DFT results

r2SCAN+rVV10 predicts that the ligand transfer F* + In(CH3)3 → CH3* + InF(CH3)2, which hands CH3 to the added Al atom (originally bonded to 5 F) on α-AlF₃(011̄2) + 1 AlF₃ (surface area of 1.92 nm² per cell) (remark: the saddle covers only part of the step) has a carbon-aluminum distance in the transition-state geometry, for the bond that forms of 2.56 Å, an indium-fluorine distance in the transition-state geometry, for the bond that forms of 2.33 Å, an indium-carbon distance in the transition-state geometry, for the bond that breaks of 2.29 Å, a fluorine-aluminum distance in the transition-state geometry, for the bond that breaks of 1.70 Å and a lower limit of the imaginary vibrational frequency at the transition state of 116 cm^-1.